When the gas-phase dissociative ionization e⁻ + LaCp → La⁺ + Cp + 2 e⁻ is calculated with ωB97M-V//ωB97X-D3(BJ) (remark: not checked against measurements; a ground state's spin is unsure; spin-contaminated; an atom's spin-orbit lowering may be too small), the 0 K thermochemical limit for the reaction is 9.58 eV.

When TiHI₃* ⟶ TiI₃* + H* at the Al-terminated (110) facet of γ-phase TiAl is calculated with harmonic transition-state theory on r2SCAN+rVV10//rev-vdW-DF2 (remark: the same calculation in rev-vdW-DF2 missed its lab check on barriers; the energy of spin polarization is rev-vdW-DF2's; the slab's lower magnetic state isn't used), the log10 of the forward rate constant in s⁻¹ at 200 °C is 9.5, the log10 of the forward rate constant in s⁻¹ at 300 °C is 10.0, the log10 of the forward rate constant in s⁻¹ at 400 °C is 10.5 and the log₁₀(k_−1/s⁻¹), reverse step, per site with θ = 1 for each reacting adsorbate, T = 300 °C is 8.8.

We ran PBEsol ΔSCF on r2SCAN+rVV10 geometries on a Cl atom (bonded to 3 Cu of the surface) of reacted Si(nPr)Cl3 (split into C3H7Cl2Si (on Cu) and Cl (on Cu)) on bare (111)-oriented copper surface (adsorption density 1.14 nm⁻²) (remark: its lab check passed, but had no case like this; other products may be lower) and found that its Cl 2p3/2 BE (vs. E_F, one-point calibration to experiment) is 198.38 eV.

We ran CCSD(T)-corrected RPA+rSE//r2SCAN+rVV10 on InMe3 adsorbed on β-Si3N4(0001) with 6.0 NH2 and 6.0 NH per nm² (intact molecule, surface coverage 0.67 nm^-2) (remark: not checked against measurements) and found that its E_slab+ads − E_slab − E_ads,free is -0.98 eV.

We ran r2SCAN+rVV10//rev-vdW-DF2 on the SiH₃SiH₂SiH₂ adsorbate on a Mo/Si-terminated (110) slab of tetragonal MoSi₂ (remark: the same calculation in rev-vdW-DF2 missed its lab check; a bond is so stretched that an adsorbate may be little more than its pieces) and found that its formation energy ΔE_f with respect to gaseous SiH₄ and H₂ is -3.16 eV.

We ran LAK on r2SCAN geometries on an In atom (bonded to 5 O and 1 H; to 6 O without the defect; 2.23 Å from the defect) at an O vacancy holding one H (charge +1; as H on metal; the missing O was bonded to 3 In and 1 Ga; nearest metals In at 2.0 Å, In at 2.2 Å, In at 2.3 Å, Ga at 2.9 Å and In at 3.7 Å) in indium gallium oxide (amorphous, 3 In per 1 Ga) (remark: such values missed their lab check, which had only other elements; a learned potential made the glass) and found that its ¹¹⁵In NMR quadrupolar coupling parameter C_Q is -122 MHz.

We ran scalar-relativistic ωB97M-V on a pair of neutral F and Rb atoms in vacuum (lowest electronic state found, head-on collision, vs. center-of-mass energy) (remark: not checked against measurements) and found that its turning-point distance for a collision energy of 1 eV is 1.551 Å, its turning-point distance for a collision energy of 3 eV is 1.484 Å, its turning-point distance for a collision energy of 10 eV is 1.324 Å, its turning-point distance for a collision energy of 30 eV is 1.104 Å, its turning-point distance for a collision energy of 100 eV is 0.864 Å and its turning-point distance for a collision energy of 300 eV is 0.659 Å.

When the gas-phase reaction SiI3N(C(CH3)(NCH3))(CH3) → CH3NC(CH3)NCH2 + SiHI3 is calculated with ωB97M(2)//PBE0-D3(BJ) (remark: the same calculation in ωB97M-V missed its lab check on main-group barriers), the enthalpy of activation at 298 K for a single step is 242.8 kJ/mol.